r2SCAN+rVV10 gives the reaction InCl2* + F* + HCl(g) → InCl3* + HF(g) at a top In atom (originally bonded to 3 O and 3 F) on fluorinated (111) surface of cubic bixbyite In2O3, 3.4 F atoms/nm² (in-plane supercell area: 1.78 nm2) (remark: not checked against measurements; a state may be metastable) a reaction energy ΔE for taking up the ligand of -0.28 eV.

ωB97M-V//r2SCAN+rVV10 predicts that MgCp2 adsorbed on amorphous SiO2 with 4.1 Si-CH3 per nm² (coverage 0.69 per nm², intact) (remark: not checked against measurements; one small patch, and a learned potential made the glass) has an adsorption energy E_ads (negative = exothermic) of -0.60 eV.

PBEsol gives rs-AlN with 16.7 cation% Zn and 8.33 cation% V (stress-free, Al36Zn8V4N48 SQS supercell, one configuration) (remark: the same calculation in r2SCAN+rVV10 missed its lab check) an energy relative to the wurtzite-type (B4) structure of 271.9 meV per formula unit.

HSE06 predicts that silicon atom replacing hafnium in a free-standing 1T-HfS2 monolayer (remark: such values missed their lab check) has an ε(2+/0) − Ev of 0.24 eV, an Ec − ε(2+/0) of 1.94 eV and a (+2/0) transition level referenced to vacuum of -6.82 eV.

HSE06 on r2SCAN geometries predicts that an In atom (bonded to 6 O; to 5 O without the defect; 3.76 Å from the defect) at an O vacancy (charge 0; the missing O was bonded to 2 In and 1 Zn; nearest metals In at 1.4 Å, In at 2.1 Å, Zn at 2.2 Å, In at 3.2 Å and Zn at 3.3 Å) in amorphous indium gallium zinc oxide with an atomic ratio of In:Ga:Zn = 5:1:3 (remark: such values missed their lab check, which had only other elements; a learned potential made the glass) has a ¹¹⁵In quadrupolar coupling constant C_Q of 234 MHz.

harmonic transition-state theory on optB88-vdW//rev-vdW-DF2 predicts that the reaction RuCp(CO)2* → RuCp(CO)* + CO* on Ru(0001) (remark: the same calculation in rev-vdW-DF2 missed its lab check on barriers) has a log10 of the forward rate coefficient in s⁻¹ at 200 °C of 10.9, a log10 of the forward rate coefficient in s⁻¹ at 300 °C of 11.3, a log10 of the forward rate coefficient in s⁻¹ at 400 °C of 11.6 and a log10 of the reverse rate coefficient in s⁻¹ per surface site at 300 °C, for unit coverages of the reacting species of 8.5.

rev-vdW-DF2 gives Ir(C2H4)2Cp adsorbed on Ir(111) (remark: this method missed its lab check on binding energies) a harmonic Gibbs free energy of adsorption at 10 Pa and 200 °C of 0.36 eV, a harmonic Gibbs free energy of adsorption at 10 Pa and 300 °C of 0.65 eV and a harmonic Gibbs free energy of adsorption at 10 Pa and 400 °C of 0.95 eV.

DD-r2SCAN gives the P-F pair (P_N–F_i) in GaN (charge-state-specific ground-state geometry) (remark: not checked against measurements) a relaxation volume ΔV_rel of the +3 charge state, Fermi energy at the valence band edge of 25.7 Å^3, an Ω_rel for q = +3 with EF at the conduction-band minimum of 43.8 Å^3, a dE_f/dε_∥ ((001) biaxial strain, tension positive, charge state +3, EF = E_VBM) of -686 meV/%, a lowest slope of formation energy vs. tensile strain among defect orientations, uniaxial stress along [100], charge +3, Fermi level at the valence band maximum of -306 meV/% and a max ∂E_form/∂ε for [100] uniaxial stress, tension positive, maximum taken over orientations, charge state q = +3, εF = VBM of -191 meV/%.

rev-vdW-DF2//r2SCAN+rVV10 gives the reaction O-H* + Ru(EtCp)2 → O-Ru(EtCp)* + EtCpH (Ru(EtCp)2 = bis(ethylcyclopentadienyl)ruthenium) at a full inhibitor layer of bis(dimethylamino)dimethylsilane (bound by SiMe2(NMe2)2 + 2 H* → SiC4H13N* + C2H7N; 2.0 per nm²), less one molecule per cell, on W native oxide, modeled as a-WO3 with 4.1 OH/nm² (1.46 nm² periodic slab model) (remark: not checked against measurements; one patch of a glass that a learned potential made) a reaction energy from the separated reactants to the adsorbed products of 0.78 eV and a reaction energy from the separated reactants to the separated products of 0.94 eV.

r2SCAN predicts that interstitial Rh in alpha-Al2O3 (R-3c) (charge -1) (remark: such values missed their lab check) has an O 1s binding energy shift relative to defect-free bulk in the initial-state approximation (single atom 2.9 Å from the defect centre) of -0.83 eV, an initial-state ΔEB(O 1s) w.r.t. perfect crystal (one atom at r = 3.0 Å from defect center, 4th highest value of 4 site types at this r) of -0.88 eV, an initial-state O 1s core-level binding energy shift relative to pristine bulk for an atom 3.0 Å from the defect center (3rd highest value among 4 inequivalent site types at that distance) of -0.41 eV, an initial-state O 1s core-level binding energy shift relative to the pristine crystal for an atom 3.0 Å from the defect center (2nd highest value among 4 inequivalent site types at that distance) of -0.24 eV, an O 1s binding energy shift from the defect-free crystal in the initial-state approximation, for one atom 3.0 Å from the defect centre (highest value of 4 site types at this distance) of 0.01 eV and an O 1s binding energy shift relative to defect-free bulk in the initial-state approximation (single atom 5.1 Å from the defect centre) of -0.77 eV.

PBEsol + harmonic transition-state theory on rescaled r2SCAN geometries and vibrations predicts that H migration by the interstitial mechanism in V2N (P-31m) (no tunneling, in the fastest direction, within the (001) plane) (remark: not checked against measurements; reaching this path from the most stable site may cost more) has a log₁₀ D (D in m²/s) at 100 °C of -16.7, a log₁₀ D (D in m²/s) at 400 °C of -12.0, a log₁₀ D (D in m²/s) at 800 °C of -9.9, an effective activation energy of diffusivity, −kB d(ln D)/d(1/T), at 400 °C of 0.77 eV and a log₁₀[D₀/(m² s⁻¹)] at 400 °C of -6.3.

RPBE on rescaled r2SCAN geometries gives an interstitial B atom (B_i) in RuAl (Pm-3m) (p(B2H6) = p(H2) = 1 bar, assuming no compound formation) (remark: not checked against measurements; beyond the dilute limit, so only a formal value) a log10 of the equilibrium concentration of dissolved B in atoms per host atom at 400 °C of -0.8 and a log10 of the equilibrium concentration of dissolved B in atoms per host atom at 800 °C of 1.5.

rev-vdW-DF2 gives Mo(CO)6(a) → Mo(CO)5(a) + CO(a) on oxygen-precovered molybdenum (110) at 11.4 O nm⁻² (periodic surface cell of 1.75 square nanometres) (remark: this method missed its lab check on clean surfaces' barriers; the layer has a lower arrangement that the search missed; the layer rearranges into a higher form than its reference, and a lower one may exist) an Ea,app (from the gas-phase reactant) of -0.69 eV and a ΔΔE_TS (covered − clean, each vs. gas phase) of 3.92 eV.

ωB97M-V//r2SCAN+rVV10 predicts that Mo(CO)6 adsorbed on silicon (100)-(2×1) with one OH and one H on every dimer, the OH groups lined up on the same side of the row (undissociated, 0.85 molecules/nm²) (remark: not checked against measurements) has an adsorption energy E_ads (negative = exothermic) of -0.56 eV.

r2SCAN predicts that an In atom (bonded to 5 O; 3.48 Å from the defect) at interstitial H (charge +1; as a hydroxyl; nearest metals Ga at 2.5 Å, In at 2.6 Å, In at 2.6 Å, Zn at 2.8 Å and In at 2.9 Å) in amorphous In-Ga-Zn oxide (In:Ga:Zn = 2:1:1) (remark: not checked against measurements; a learned potential made the glass; without the cell's charged background, about 0.2 eV higher per unit of positive charge; with the core hole its sign may differ) has an initial-state ΔBE(In 1s) vs. the In mean in the defect-free film of 0.21 eV and an initial-state In 1s core-level binding energy shift relative to the same atom in the defect-free structure of 0.17 eV.

LAK on r2SCAN geometries predicts that an In atom (neighbours O at 2.10, 2.12, 2.19, 2.23, 2.26 and 2.38 Å; nearest metal Ga at 2.98 Å; 4.91 Å from the defect) at an O vacancy (charge +1; the missing O was bonded to 2 Ga and 1 Zn; nearest metals Ga at 1.8 Å, Zn at 2.0 Å, In at 2.5 Å, Ga at 3.0 Å and Zn at 3.2 Å) in amorphous In-Ga-Zn oxide (In:Ga:Zn = 2:3:1) (remark: a learned potential made the glass; it may ionize in a larger cell; this form is never the stable one in HSE06) has a s-orbital spin population in the atom's PAW sphere of 0.007 electrons, a p component of the local spin magnetization in the PAW sphere of 0.002 electrons and a d spin density integrated over the atom's PAW sphere of 0.000 electrons.